DFT results

α-quartz SiO2(10-10) with 7.6 vicinal silanols per nm², etch step (*O)3Si(OH) + HF(g) + H2O(g) → (*O)3SiF + H2O(g) + H2O(g) (HF replacing OH, with H2O as the proton's relay), 1.31 nm² cell by r2SCAN+rVV10 (remark: the saddle may be that of another motion) -> zero-point correction to the activation barrier (from the adsorbed state) 0.01 eV, zero-point correction to the transition-state energy (relative to the separated reactants) 0.20 eV